First-principles data

SiO2 on Si0.5Ge0.5(001) coherently strained to Si, Si dangling bond (backed by two Si and one Ge, a model of the Pb1 centre) near the interface, 1.0 Å into the Si0.5Ge0.5 from interface 1, total charge 0, reaction: Si• + H2O → Si-OH + H
functional: HSE
remark: one path at one site in one model; the bonds that change differ from those named; the released atom ends up bonded, not free; an end point may not be fully relaxed; not checked against measurements
EIS − E(DB⁰) − E(H2O, gas): -0.12 eV
ETS relative to neutral DB + H2O(g): 1.68 eV